crystal & symmetry & theory & average interband ε₂ between 800 and 2500 nm \\
\hline
Mg2TiRh4Ga & P4/mmm & r2SCAN meta-GGA & 29 \\
ScPd8Bi2 & Immm & r2SCAN meta-GGA & 39 \\
TaTi$_2$Zn & P4/mmm, tetragonal & r2SCAN meta-GGA & 35 \\
Ca$_2$CuPt$_3$ & P6$_3$/mmc, hexagonal & r2SCAN meta-GGA & 31 \\
La$_3$Rh$_4$Sn$_2$ & C2/m, monoclinic & r2SCAN meta-GGA & 33 \\
B$_4$Mo$_3$Nb$_3$ & Amm2, orthorhombic & r2SCAN meta-GGA & 44 \\
Ag7Au2 & P-62m & r2SCAN meta-GGA & 27 \\
Ti4PdC2 & Cmcm & r2SCAN meta-GGA & 38 \\
CGe$_6$Sc$_{10}$ & P$\bar{3}$1m, trigonal & r2SCAN meta-GGA & 23 \\
CrPt$_2$Rh & I4/mmm, tetragonal & r2SCAN meta-GGA & 65 \\
Cu$_2$MgSi$_2$Y & P$\bar{3}$m1, trigonal & r2SCAN meta-GGA & 17 \\
AlCo$_2$Fe$_2$GaNi$_2$ & P$\bar{4}$m2, tetragonal & r2SCAN meta-GGA & 5.6 \\
Ta4Rh5In & P4/mmm & r2SCAN meta-GGA & 26 \\
Al$_8$CuY$_2$ & P4/mmm, tetragonal & r2SCAN meta-GGA & 30 \\
BaCu$_2$Sn$_2$ & I4/mmm, tetragonal & r2SCAN meta-GGA & 12 \\
AgHf$_3$Pd$_{12}$ & P4/mmm, tetragonal & r2SCAN meta-GGA & 18 \\